At the SevenNet-0 (machine-learned potential) level, trigonal ZnPtSe₂ (space group P3̄m1) shows a cell volume per atom of 19 Å^3/atom.

According to PBE+D3(BJ), monoclinic BiVS₄ (space group P2/m) has a d_min(S–first shell) of 2.331 Å and a distance from S to its farthest first-shell neighbor of 2.398 Å.

At the GGA-PBE level, tetragonal yttrium tantalate (space group P4̄m2) (under an applied pressure of 4.5 GPa) shows a harmonic average of the effective mass of holes over crystal directions of 1.342 mₑ.

According to PET-MAD-S 1.6 (machine-learned potential), ZnI2O6 (space group P21) has a cell volume per atom of 15 Å^3/atom.